Computed values

formula & method & remark & E$_{th}$ (thermochemical, 0 K) [eV] \\
\hline
polar dissociation of an isolated GeCl(OH) molecule to Ge(OH)⁺ and Cl⁻ by electron impact & PBE0-D3(BJ)//ωB97X-D3(BJ) & not checked against measurements & 7.68 \\